Simulation summary

Q: What does LAK give for Nb2Ta3 (space group I4/mmm) (remark: doubtful: it includes the strain energy of another functional's geometry)?
A: The formation energy is 0.0 eV/atom.